First-principles data

formula, system, theory, remark, result
"Si(111) capped by a monolayer of H, one on each topmost Si", "etch step (*Si)GeHF2 → *SiH + GeF2(g) (GeF2 leaving), 1.15 nm² supercell", transition-state theory on ωB97M-V//r2SCAN+rVV10 with a CCSD(T) cluster correction, r2SCAN+rVV10 missed its lab check on barriers, log10 of the rate constant for crossing the barrier (in s⁻¹) at 25 °C -20.4; log10 of the rate constant for crossing the barrier (in s⁻¹) at 250 °C -6.1; log10 of the rate constant for crossing the barrier (in s⁻¹) at 600 °C 1.5
amorphous SiO2 with 1.4 free OH per nm², "etch step (*O)3Si(OH) + HF(g) + HF(g) → (*O)2SiF(OH) + *OH + HF(g) (HF breaking the Si-O back bond, with a second HF as the proton's relay), at the Si that starts bonded to O at 1.62, O at 1.63, O at 1.65 and O at 1.66 Å, whose 1.66 Å bond breaks, 1.45 nm² cell", transition-state theory on RPBE//r2SCAN+rVV10, "r2SCAN+rVV10 missed its lab check on barriers; a higher saddle may lie on the way; a lower adsorbed state, with the proton already passed, may exist; one patch of a glass that a learned potential made; one site of one small amorphous model; the surface is metastable, as it has a lower form", log base 10 of the per-second reaction rate constant of the adsorbed species at 25 °C 0.1; log base 10 of the per-second reaction rate constant of the adsorbed species at 250 °C 5.5; log base 10 of the per-second reaction rate constant of the adsorbed species at 600 °C 8.4